First-principles data

compound; case; method; strain energy [meV atom⁻¹]; average in-plane stress σ_2D (+ tensile, − compressive) [N/m]
MoSSe; free-standing 2D crystal, in-plane strain: -1%, biaxial; GFN1-xTB (tight binding); 2.010; -1.038